First-principles data

HSE06+D3 predicts that a 2D form of monoclinic InSbSTe₂ in Pm, #6 (1 layer) (remark: doubtful) has an electron affinity (EA) of 4.7 eV.
WC gives a (001) film of ZrO2 (about 8 Å thick, with Se for the outermost O) an electron affinity (EA) of 5.1 eV.
hybrid DFT (HSE06) gives the (010) surface of SrMgSn in Pnma (7.3 Å film) an electron affinity (EA) of 3.4 eV.
As measured, HfO2 (phase not stated) has an electron affinity of 2.5 eV. hybrid DFT (HSE06) predicts that the (100) surface plane of orthorhombic hafnium oxide in Pmn2₁, #31 (5.1 Å film) has an electron affinity (EA) of 1.9 eV.
hybrid DFT (HSE06) gives the (100) surface plane of tetragonal Zn₅S₄Te in I4̄, #82 (17.4 Å film) an electron affinity (EA) of 3.8 eV.
r²SCAN+D3(BJ) gives a 2D form of rhombohedral VTe₂H in R3m, #160 (1 layer) an electron affinity (EA) of 4.0 eV.
DFT (r2SCAN) predicts that the (001) surface plane of cubic RhAsTe in P2₁3, #198 (12.3 Å film) has an electron affinity (EA) of 4.7 eV.
r²SCAN+D3(BJ) predicts that a 2D form of monoclinic In₅Ga₃Te₄Se₄ in Cm, #8 (1 layer) (remark: doubtful) has an electron affinity (EA) of 4.2 eV.
hybrid DFT (HSE06) predicts that the (110) surface plane of tetragonal beryllium hydride in I4̄2d, #122 (5.6 Å film) has an electron affinity (EA) of 3.0 eV.
DFT (r2SCAN) predicts that the (110) surface of Ge3Si in I-42d (4.0 Å film, hydrogen-capped) has an electron affinity (EA) of 2.7 eV.
DFT-PBEsol gives a 2D form of orthorhombic ZrSnS₂Se₂ in Pmn2₁, #31 (3 layers) (remark: doubtful) an electron affinity (EA) of 6.1 eV.
AM05 gives a neutral Pt vacancy in a sheet of Pt3NiO8 (36-atom cell) an electron affinity (EA) of 7.2 eV.
LAK predicts that the (001) surface plane of orthorhombic potassium thallium bromide (K₂TlBr₃) in Immm, #71 (13.9 Å film) has an electron affinity (EA) of 1.3 eV.
DFT (r2SCAN) predicts that the (101̄0) surface plane of hexagonal barium thallium antimonide (BaTlSb) in P6₃mc, #186 (4.2 Å film) has an electron affinity (EA) of 3.0 eV.
MVS gives a 2D form of monoclinic W₂SeTe₃ in Cm, #8 (4 layers) (remark: doubtful) an electron affinity (EA) of 3.6 eV.
hybrid DFT (HSE06) gives the (010) surface plane of orthorhombic magnesium indium bromide (MgInBr₃) in Pnma, #62 (7.8 Å film) an electron affinity (EA) of 2.7 eV.
hybrid DFT (HSE06) predicts that the (112̄0) surface plane of rhombohedral magnesium mercury sulfide (MgHgS₂) in R3̄m, #166 (5.9 Å film) has an electron affinity (EA) of 3.3 eV.
DFT (r2SCAN) gives a 2D form of monoclinic molybdenum vanadium platinum selenide (MoVPt₂Se₈) in P2, #3 (1 layer) (remark: doubtful) an electron affinity (EA) of 5.1 eV.
r²SCAN+D3(BJ)-ATM predicts that the (101) surface plane of tetragonal calcium gallium oxide (Ca₃Ga₂O₆) in I4/mmm, #139 (3.7 Å film) has an electron affinity (EA) of 3.1 eV.
MVS gives the (110) surface plane of tetragonal B₄CO₄ in I4̄, #82 (8.1 Å film) an electron affinity (EA) of 2.4 eV.
PBEsol+U predicts that the (100) surface of UO3 in P212121 (13.0 Å film) has an electron affinity (EA) of 4.4 eV.
hybrid DFT (HSE06) gives N_O (site 2 of 2) in a sheet of molybdenum dichloride dioxide (1 in 8) an electron affinity (EA) of 7.3 eV.
DFT (r2SCAN) predicts that the (001) surface of MgZnS2 in Pnma (13.7 Å film) has an electron affinity (EA) of 3.1 eV.
TASK predicts that Vac_O (q = 0) (next to 1 Cr and 2 Pd) in a sheet of chromium palladium oxide (CrPd₂O₆) (27-atom cell) (remark: doubtful: the run may have ended in a false, metastable or unconverged electronic or spin state) has an electron affinity (EA) of 7.3 eV.